Computed values

LaNb₂Al₄ (I4/mmm, No. 139) by DFT (r2SCAN) → average formation energy E_f for a vacancy set 1.80 eV
Sc₃Zr₂Ni₅Sn₅ (Imm2, No. 44) by DFT (r2SCAN) → average formation energy E_f for a vacancy set 2.19 eV
Sc₂WAl₃ (Cmcm, No. 63) by DFT (r2SCAN) → average formation energy E_f for a vacancy set 2.46 eV
TiTa₃Si₂ (P2₁/m, No. 11) by DFT (r2SCAN) → average formation energy E_f for a vacancy set 2.81 eV